Calculated properties

We ran r²SCAN on PdTe2Se3 (space group Pm) (remark: doubtful: the cell and its end members may not have kept one structure) and found that its mixing energy relative to PdTe5 and PdSe5 in the P2/m structure is -45.11 meV/atom.